| crystal | case | method | remark | result |
|---|---|---|---|---|
| reduced-density amorphous InGaZnO<sub>4</sub> (ρ = 5.53 g cm⁻³) | O atom (bonded to 2 In, 1 Ga and 1 Zn; 2.52 Å from the defect) at an O vacancy (charge 0; the missing O was bonded to 2 In, 1 Ga and 1 Zn; nearest metals Zn at 1.5 Å, Ga at 1.6 Å, In at 2.3 Å, In at 2.6 Å and Zn at 3.8 Å) | DFT (r2SCAN) | such values missed their lab check; a learned potential made the glass | quadrupole coupling C_Q of ¹⁷O 4.04 MHz; field-gradient asymmetry η 0.45 |
| amorphous Ga2O3 | Ga atom (neighbours O at 1.83, 1.83, 1.91, 2.06 and 2.12 Å; nearest metal Ga at 3.11 Å; 5.07 Å from the defect) at an O vacancy holding one H (charge 0; as H on metal; the missing O was bonded to 3 Ga; nearest metals Ga at 1.6 Å, Ga at 2.0 Å, Ga at 2.1 Å, Ga at 3.3 Å and Ga at 3.4 Å) | HSE06 on r2SCAN geometries | a learned potential made the glass; this form is never the stable one in HSE06 | net s spin on the atom (in its PAW sphere) 0.004 electrons; net p spin on the atom (in its PAW sphere) 0.003 electrons; net d spin on the atom (in its PAW sphere) 0.001 electrons |
| bare bixbyite Y<sub>2</sub>O<sub>3</sub>(111) surface | reaction Y(HCOO)3* + 3 H* (on O) → Y vacancy holding 3 H + Y(HCOO)3(g) at a top Y atom (originally bonded to 5 O), A = 1.94 nm² per surface cell | ωB97M-V//r2SCAN+rVV10 | not checked against measurements; a state may be metastable | desorption energy of the etch product 6.20 eV |
| P21/c monoclinic phase of HfO<sub>2</sub> with Gd dopants on 3.12% of cation sites and Ta co-dopants on 3.12% | no applied stress, one SQS realization with cell contents Hf<sub>30</sub>GdTaO<sub>64</sub> | DFT (PBEsol) | - | mean static permittivity (at fixed strain) 18.6; lowest principal static permittivity (at fixed strain) 15.1; middle principal static permittivity (at fixed strain) 19.3; highest principal static permittivity (at fixed strain) 21.3 |